CsHgAlSe₃ [P2₁/c, monoclinic] | HSE06 hybrid DFT | calculated least direct gap: 2.94 eV
SiS2F12 [R-3m] | HSE06+D3 | calculated least direct gap: 7.17 eV | density: 2.26 g/cm³ | energy above competing phases: 55 meV/atom